We ran LAK on r2SCAN geometries on an O atom (bonded to 1 In, 1 Ga and 1 Zn at 1.84 to 2.03 Å) in amorphous InGaZnO4 quenched at 270 K/ps (melt-quench model no. 8, without defects) (remark: such values missed their lab check; a learned potential made the glass) and found that its ¹⁷O quadrupolar coupling constant C_Q is 4.53 MHz.